Computed values

Compound & Symmetry & Case & Theory & Remark & Result \\
\hline
3C-silicon carbide & - & oxygen-vacancy pair (O$_\text{C}$–V$_\text{C}$), 3C polytype, charge +1, spin 1/2, about Cs symmetry, nucleus: C with 4 Si at 1.87 to 2.02 Å, 3.42 Å from the atom with the most spin, mean of 2 alike & r2SCAN on HSE06 geometries & - & N↑ − N↓ in the atom's Voronoi cell 0.052 electrons \\
diamond cubic Si & Fd-3m & Rh on Si's site, charge 0, spin 1/2, about C3v symmetry, nucleus: Si with 1 Rh at 2.34 Å and 3 Si at 2.34 Å, with the most spin & DD-PBE0 on HSE06 geometries & sensitive to the k-mesh & N↑ − N↓ in the atom's Voronoi cell 0.216 electrons \\
monoclinic hafnium oxide & P2$_1$/c, #14 & carbon-silicon pair (C$_\text{O}$–Si$_\text{Hf}$), charge +1, spin 1/2, on the O site with 4 Hf at a mean 2.20 Å, about C1 symmetry, nucleus: Hf with 7 O at 2.02 to 2.30 Å, 3.19 Å from the atom with the most spin & r2SCAN on HSE06 geometries & this charge is never the stable one & N↑ − N↓ in the atom's Voronoi cell 0.007 electrons \\
alpha-quartz silica & - & iron atom occupying a silicon lattice site, charge -2, spin 2, about C2 symmetry, nucleus: Fe with 4 O at 1.95 Å, part of the defect and with the most spin & HSE06 & - & N↑ − N↓ in the atom's Voronoi cell 3.699 electrons; s-orbital spin population in the atom's PAW sphere 0.016 electrons; l = 1 component of the spin population in the atom's PAW sphere 0.046 electrons; d-orbital spin population in the atom's PAW sphere 3.569 electrons \\
beta-Si3N4 & P63/m & interstitial Au, charge -2, spin 1/2, about Cs symmetry, nucleus: Si with 4 N at 1.68 to 1.74 Å, 5.54 Å from the atom with the most spin & r2SCAN on HSE06 geometries & this charge is never the stable one & N↑ − N↓ in the atom's Voronoi cell 0.005 electrons \\